Computed values

Q: What does HSE06 give for CuMn2InS4 (I-42m) (on the lattice of CuMn2InSe4)?
A: The computed band-gap energy is 2.03 eV.

Q: What does HISS give for LuOF (R-3m)?
A: The computed band-gap energy is 7.81 eV.

Q: What does r²SCAN give for K2LaRuO6 (#225)?
A: The computed band-gap energy is 0.00 eV.

Q: What does HSE06 give for K5CuP2 (#166)?
A: The computed band-gap energy is 1.64 eV.